First-principles data

Q: What does DFT-r2SCAN give for CaGaAs (space group Pnma)?
A: The density of electronic states at ε$_F$ is 0.075 per eV per atom.

Task: estimate the DFT-r2SCAN result for LaFe3Ga2 (space group P6/mmm).
Answer: density of electronic states at ε$_F$ 0.70 per eV per atom

Task: estimate the DFT-r2SCAN result for Sr$_6$RhAu$_2$N (space group No. 14).
Answer: density of electronic states at ε$_F$ 0.48 per eV per atom

Q: What does DFT-r2SCAN give for Sc$_5$TiN$_6$ (space group No. 12)?
A: The density of electronic states at ε$_F$ is 0.14 per eV per atom.

Task: estimate the DFT-r2SCAN result for MgZr2Pd9 (space group P4/mmm).
Answer: density of electronic states at ε$_F$ 0.39 per eV per atom

Task: estimate the DFT-r2SCAN result for Ca$_2$AgSn (space group No. 225).
Answer: density of electronic states at ε$_F$ 0.50 per eV per atom

Task: estimate the DFT-r2SCAN result for ScNi$_6$P$_4$ (space group No. 187).
Answer: density of electronic states at ε$_F$ 0.38 per eV per atom

Q: What does DFT-r2SCAN give for Ni3S2 (space group Cmcm)?
A: The density of electronic states at ε$_F$ is 0.50 per eV per atom.

Q: What does DFT-r2SCAN give for Pd$_3$GaSn$_2$ (space group No. 63)?
A: The density of electronic states at ε$_F$ is 0.34 per eV per atom.

Task: estimate the DFT-r2SCAN result for CaAu$_3$In$_2$ (space group No. 191).
Answer: density of electronic states at ε$_F$ 0.33 per eV per atom

Task: estimate the DFT-r2SCAN result for CoPt3Cu2 (space group Cmmm).
Answer: density of electronic states at ε$_F$ 0.45 per eV per atom

Q: What does DFT-r2SCAN give for Hf$_4$Rh$_2$In$_5$ (space group No. 10)?
A: The density of electronic states at ε$_F$ is 0.38 per eV per atom.

Q: What does DFT-r2SCAN give for La3Pt2Zn2Ge4 (space group Immm)?
A: The density of electronic states at ε$_F$ is 0.38 per eV per atom.

Task: estimate the DFT-r2SCAN result for La4NiRu2 (space group Fdd2).
Answer: density of electronic states at ε$_F$ 0.67 per eV per atom

Q: What does DFT-r2SCAN give for Mg$_2$Ni$_3$Ge (space group No. 194)?
A: The density of electronic states at ε$_F$ is 0.39 per eV per atom.

Q: What does DFT-r2SCAN give for LaRh2Al9 (space group P6/mmm)?
A: The density of electronic states at ε$_F$ is 0.27 per eV per atom.

Q: What does DFT-r2SCAN give for GdCo9Si4 (space group I4/mcm)?
A: The density of electronic states at ε$_F$ is 0.36 per eV per atom.

Q: What does DFT-r2SCAN give for Ti$_{13}$Ni$_2$ (space group No. 2)?
A: The density of electronic states at ε$_F$ is 1.03 per eV per atom.

Task: estimate the DFT-r2SCAN result for SrMgSn$_2$ (space group No. 123).
Answer: density of electronic states at ε$_F$ 0.38 per eV per atom

Q: What does DFT-r2SCAN give for BaCaSn$_3$ (space group No. 131)?
A: The density of electronic states at ε$_F$ is 0.33 per eV per atom.

Task: estimate the r2SCAN+U result for NaNp2F8 (space group P-1).
Answer: density of electronic states at ε$_F$ 0.71 per eV per atom

Task: estimate the DFT-r2SCAN result for YNb$_2$Mn$_9$ (space group No. 12).
Answer: density of electronic states at ε$_F$ 0.49 per eV per atom

Q: What does DFT-r2SCAN give for Ca$_2$NiPtSn$_4$ (space group No. 38)?
A: The density of electronic states at ε$_F$ is 0.32 per eV per atom.

Q: What does DFT-r2SCAN give for LaScGaAl (space group No. 216)?
A: The density of electronic states at ε$_F$ is 0.41 per eV per atom.